DFT results

According to HSE06 on r²SCAN geometries, an O atom (bonded to 1 In, 1 Ga and 1 Zn at 1.81 to 2.09 Å) in amorphous InGaZnO4 generated with a cooling rate of 3 K/ps (defect-free, melt-quenched sample 5) (remark: such values missed their lab check; a learned potential made the glass) has a quadrupole coupling C_Q of ¹⁷O of 5.23 MHz.